FeTaTeSe2 (Pm) | rVV10 (remark: not the ground state) | mixing enthalpy with respect to P21/m FeTaTe3 and P21/m FeTaSe3: 7.097 meV/atom | ν_VRH: 0.269
monoclinic Fe2Ta2TeSe5 (Pm) | rVV10 (remark: not the ground state) | mixing enthalpy with respect to P21/m FeTaTe3 and P21/m FeTaSe3: 10.42 meV/atom | ν_VRH: 0.258